{"formula": "amorphous In-Ga-Zn oxide (In:Ga:Zn = 10:1:1)", "case": "In atom (bonded to 4 O; 3.68 Å from the defect) at interstitial H (charge -1; as H on metal; nearest metals In at 1.8 Å, In at 1.9 Å, Ga at 3.1 Å, Ga at 3.3 Å and In at 3.3 Å)", "xc": "LAK on r2SCAN geometries", "remark": "such values missed their lab check, which had only other elements; a learned potential made the glass; usually not the lowest form at this charge; includes a lasting rearrangement of the glass", "quadrupole coupling C_Q of ¹¹⁵In [MHz]": 161}
{"formula": "amorphous In-Ga-Zn oxide (In:Ga:Zn = 5:1:3)", "case": "In atom (bonded to 5 O; 3.87 Å from the defect) at an O vacancy holding two H (charge 0; as two H on metals; the missing O was bonded to 2 In and 1 Zn; nearest metals In at 2.1 Å, In at 2.1 Å, Zn at 2.2 Å, In at 3.2 Å and Zn at 3.2 Å)", "xc": "HSE06 on r2SCAN geometries", "remark": "such values missed their lab check, which had only other elements; a learned potential made the glass", "quadrupole coupling C_Q of ¹¹⁵In [MHz]": 188}
{"formula": "amorphous InGaZnO_x (In/Ga/Zn molar ratio 1/1/2)", "case": "In atom (bonded to 5 O at 2.07 to 2.26 Å), defect-free, quenched sample 6", "xc": "LAK on r2SCAN geometries", "remark": "such values missed their lab check, which had only other elements; a learned potential made the glass", "quadrupole coupling C_Q of ¹¹⁵In [MHz]": 219}
{"formula": "melt-quenched amorphous InGaZnO₄ (quench rate 270 K/ps)", "case": "In atom (bonded to 5 O; 2.57 Å from the defect) at an O vacancy (charge +2; the missing O was bonded to 2 In and 1 Zn; nearest metals Zn at 2.0 Å, In at 2.5 Å, In at 2.6 Å, Zn at 2.8 Å and Zn at 3.0 Å)", "xc": "r2SCAN meta-GGA", "remark": "such values missed their lab check, which had only other elements; a learned potential made the glass; includes a lasting rearrangement of the glass", "quadrupole coupling C_Q of ¹¹⁵In [MHz]": -351, "field-gradient asymmetry η": 0.80}
{"formula": "amorphous InGaZnO_x (In/Ga/Zn molar ratio 2/3/1)", "case": "In atom (bonded to 6 O; 3.54 Å from the defect) at an O vacancy (charge +2; the missing O was bonded to 2 In, 1 Ga and 1 Zn; nearest metals Ga at 1.7 Å, Zn at 2.1 Å, In at 2.4 Å, In at 2.5 Å and In at 3.5 Å)", "xc": "r2SCAN meta-GGA", "remark": "such values missed their lab check, which had only other elements; a learned potential made the glass; includes a lasting rearrangement of the glass", "quadrupole coupling C_Q of ¹¹⁵In [MHz]": -118, "field-gradient asymmetry η": 0.67}
{"formula": "amorphous In-Zn oxide (In:Zn = 5:1)", "case": "In atom (neighbours O at 2.02, 2.08, 2.13, 2.14 and 2.28 Å; nearest metal Zn at 3.03 Å; 2.6 Å from the defect) at an O vacancy (charge +2; the missing O was bonded to 4 In; nearest metals In at 2.3 Å, In at 2.5 Å, In at 2.6 Å, In at 2.7 Å and Zn at 3.2 Å)", "xc": "r2SCAN meta-GGA", "remark": "such values missed their lab check, which had only other elements; a learned potential made the glass", "quadrupole coupling C_Q of ¹¹⁵In [MHz]": -207, "field-gradient asymmetry η": 0.65}
{"formula": "amorphous InGaZnO_x (In/Ga/Zn molar ratio 2/1/1)", "case": "In atom (bonded to 6 O at 2.11 to 2.21 Å), defect-free, quenched sample 5", "xc": "r2SCAN meta-GGA", "remark": "such values missed their lab check, which had only other elements; a learned potential made the glass", "quadrupole coupling C_Q of ¹¹⁵In [MHz]": 114, "field-gradient asymmetry η": 0.44}
{"formula": "amorphous InGaZnO_x (In/Ga/Zn molar ratio 3/1/1)", "case": "In atom (bonded to 5 O at 2.07 to 2.16 Å), defect-free, quenched sample 2", "xc": "r2SCAN meta-GGA", "remark": "such values missed their lab check, which had only other elements; a learned potential made the glass", "quadrupole coupling C_Q of ¹¹⁵In [MHz]": 302, "field-gradient asymmetry η": 0.35}
{"formula": "amorphous In-Ga oxide (In:Ga = 3:1)", "case": "In atom (bonded to 6 O; 2.56 Å from the defect) at an O vacancy (charge +2; the missing O was bonded to 4 In and 1 Ga; nearest metals Ga at 2.2 Å, In at 2.2 Å, In at 2.4 Å, In at 2.5 Å and In at 2.6 Å)", "xc": "HSE06 on r2SCAN geometries", "remark": "such values missed their lab check, which had only other elements; a learned potential made the glass; includes a lasting rearrangement of the glass", "quadrupole coupling C_Q of ¹¹⁵In [MHz]": -217}
{"formula": "amorphous In-Zn-O with In:Zn = 1:1", "case": "In atom (bonded to 5 O; 3.13 Å from the defect) at an O vacancy holding two H (charge +2; as one H on metal and a hydroxyl; the missing O was bonded to 3 In and 1 Zn; nearest metals Zn at 1.9 Å, In at 2.2 Å, In at 2.2 Å, In at 2.7 Å and Zn at 3.3 Å)", "xc": "LAK on r2SCAN geometries", "remark": "such values missed their lab check, which had only other elements; a learned potential made the glass; the structure isn't a minimum in HSE06", "quadrupole coupling C_Q of ¹¹⁵In [MHz]": -303}
{"formula": "amorphous In2O3", "case": "In atom (bonded to 5 O; to 6 O without the defect; 2.58 Å from the defect) at an O vacancy holding two H (charge +2; as one H on metal and a hydroxyl; the missing O was bonded to 4 In; nearest metals In at 2.1 Å, In at 2.5 Å, In at 2.8 Å, In at 2.9 Å and In at 3.5 Å)", "xc": "LAK on r2SCAN geometries", "remark": "such values missed their lab check, which had only other elements; a learned potential made the glass", "quadrupole coupling C_Q of ¹¹⁵In [MHz]": 116}
{"formula": "amorphous In-Zn-O with In:Zn = 2:1", "case": "In atom (bonded to 4 O and 1 H; to 5 O without the defect; 1.89 Å from the defect) at an O vacancy holding one H (charge +1; as H on metal; the missing O was bonded to 2 In and 2 Zn; nearest metals In at 2.1 Å, Zn at 2.2 Å, Zn at 2.6 Å, In at 2.6 Å and Zn at 3.3 Å)", "xc": "LAK on r2SCAN geometries", "remark": "such values missed their lab check, which had only other elements; a learned potential made the glass", "quadrupole coupling C_Q of ¹¹⁵In [MHz]": 263}
{"formula": "amorphous In-Zn-O with In:Zn = 1:3", "case": "In atom (bonded to 6 O; 3.43 Å from the defect) at interstitial H (charge -1; as H on metal; nearest metals Zn at 1.8 Å, Zn at 1.9 Å, In at 2.1 Å, Zn at 2.9 Å and Zn at 3.0 Å)", "xc": "r2SCAN meta-GGA", "remark": "such values missed their lab check, which had only other elements; a learned potential made the glass; usually not the lowest form at this charge; the sign means little, as η is near 1", "quadrupole coupling C_Q of ¹¹⁵In [MHz]": 162, "field-gradient asymmetry η": 0.96}
{"formula": "amorphous InGaZnO_x (In/Ga/Zn molar ratio 1/3/2)", "case": "In atom (bonded to 5 O and 1 H; to 6 O without the defect; 2.03 Å from the defect) at an O vacancy holding two H (charge 0; as two H on metals; the missing O was bonded to 1 In, 1 Ga and 2 Zn; nearest metals Zn at 1.7 Å, Ga at 1.9 Å, Zn at 2.3 Å, In at 2.4 Å and Zn at 3.5 Å)", "xc": "HSE06 on r2SCAN geometries", "remark": "such values missed their lab check, which had only other elements; a learned potential made the glass", "quadrupole coupling C_Q of ¹¹⁵In [MHz]": 152}
{"formula": "amorphous In-Zn-O with In:Zn = 1:2", "case": "In atom (neighbours O at 2.04, 2.08, 2.19, 2.19 and 2.24 Å; nearest metal Zn at 3.03 Å; 2.77 Å from the defect) at interstitial H (charge +1; as a hydroxyl; nearest metals Zn at 2.5 Å, In at 2.5 Å, In at 2.7 Å, In at 2.7 Å and In at 2.8 Å)", "xc": "LAK on r2SCAN geometries", "remark": "such values missed their lab check, which had only other elements; a learned potential made the glass", "quadrupole coupling C_Q of ¹¹⁵In [MHz]": -274, "field-gradient asymmetry η": 0.73}
{"formula": "amorphous InGaZnO_x (In/Ga/Zn molar ratio 4/2/3)", "case": "In atom (bonded to 6 O; 3.96 Å from the defect) at an O vacancy holding one H (charge -1; as H on metal; the missing O was bonded to 3 In and 1 Zn; nearest metals In at 1.9 Å, In at 2.2 Å, In at 2.2 Å, In at 2.4 Å and Zn at 2.9 Å)", "xc": "LAK on r2SCAN geometries", "remark": "such values missed their lab check, which had only other elements; a learned potential made the glass; it may ionize in a larger cell; metals trap two of the electrons, and in HSE06 such forms are almost never as stable as charge +1", "quadrupole coupling C_Q of ¹¹⁵In [MHz]": 220}
{"formula": "amorphous In-Ga oxide (In:Ga = 1:1)", "case": "In atom (bonded to 6 O; 3.79 Å from the defect) at an O vacancy holding two H (charge +2; as one H on metal and a hydroxyl; the missing O was bonded to 2 In and 1 Ga; nearest metals Ga at 1.9 Å, In at 2.3 Å, In at 2.3 Å, Ga at 3.6 Å and In at 3.7 Å)", "xc": "HSE06 on r2SCAN geometries", "remark": "such values missed their lab check, which had only other elements; a learned potential made the glass", "quadrupole coupling C_Q of ¹¹⁵In [MHz]": -273}
{"formula": "amorphous In-Ga-Zn oxide (In:Ga:Zn = 3:1:2)", "case": "In atom (bonded to 5 O; 2.80 Å from the defect) at interstitial H (charge -1; as a hydroxyl; nearest metals Ga at 2.5 Å, In at 2.8 Å, Zn at 2.8 Å, Zn at 3.2 Å and Ga at 3.3 Å)", "xc": "HSE06 on r2SCAN geometries", "remark": "such values missed their lab check, which had only other elements; a learned potential made the glass; it may ionize in a larger cell; metals trap two of the electrons, and in HSE06 such forms are almost never as stable as charge +1", "quadrupole coupling C_Q of ¹¹⁵In [MHz]": -269}
{"formula": "amorphous InGaZnO_x (In/Ga/Zn molar ratio 1/2/1)", "case": "In atom (bonded to 4 O; to 5 O without the defect; 3.68 Å from the defect) at interstitial H (charge +1; as a hydroxyl; nearest metals Ga at 2.5 Å, In at 2.7 Å, Zn at 2.7 Å, In at 2.9 Å and Ga at 2.9 Å)", "xc": "LAK on r2SCAN geometries", "remark": "such values missed their lab check, which had only other elements; a learned potential made the glass", "quadrupole coupling C_Q of ¹¹⁵In [MHz]": 182}
{"formula": "amorphous In-Ga-Zn oxide (In:Ga:Zn = 2:1:2)", "case": "In atom (bonded to 6 O; 3.84 Å from the defect) at an O vacancy (charge 0; the missing O was bonded to 3 In and 1 Ga; nearest metals Ga at 1.8 Å, In at 2.0 Å, In at 2.4 Å, In at 2.5 Å and Ga at 3.5 Å)", "xc": "LAK on r2SCAN geometries", "remark": "such values missed their lab check, which had only other elements; a learned potential made the glass", "quadrupole coupling C_Q of ¹¹⁵In [MHz]": -206}
{"formula": "amorphous InGaZnO_x (In/Ga/Zn molar ratio 3/2/1)", "case": "In atom (neighbours O at 2.01, 2.14, 2.20 and 2.22 Å; H at 1.85 Å; nearest metal Ga at 2.86 Å; 1.85 Å from the defect) at an O vacancy holding one H (charge +1; as H on metal; the missing O was bonded to 3 In and 1 Ga; nearest metals In at 1.9 Å, In at 2.2 Å, In at 2.6 Å, Ga at 2.7 Å and In at 3.8 Å)", "xc": "r2SCAN meta-GGA", "remark": "such values missed their lab check, which had only other elements; a learned potential made the glass", "quadrupole coupling C_Q of ¹¹⁵In [MHz]": 144, "field-gradient asymmetry η": 0.61}
{"formula": "amorphous In-Ga-Zn oxide (In:Ga:Zn = 2:1:3)", "case": "In atom (bonded to 5 O; 2.71 Å from the defect) at interstitial H (charge +1; as a hydroxyl; nearest metals Zn at 2.4 Å, Zn at 2.4 Å, In at 2.7 Å, In at 2.8 Å and In at 2.8 Å)", "xc": "LAK on r2SCAN geometries", "remark": "such values missed their lab check, which had only other elements; a learned potential made the glass", "quadrupole coupling C_Q of ¹¹⁵In [MHz]": 81}
{"formula": "amorphous In-Ga-Zn oxide (In:Ga:Zn = 4:1:1)", "case": "In atom (bonded to 6 O at 2.05 to 2.39 Å), defect-free, quenched sample 4", "xc": "r2SCAN with semicore states", "remark": "such values missed their lab check, which had only other elements; a learned potential made the glass", "quadrupole coupling C_Q of ¹¹⁵In [MHz]": -240}